According to SevenNet-l3i5 (machine-learned potential), an ultrathin sheet of VCrCl6 (remark: doubtful: the cell and its end members may not have kept one structure) has an energy of mixing from CrCl3 and VCl3 as such sheets of 2.486 meV/atom.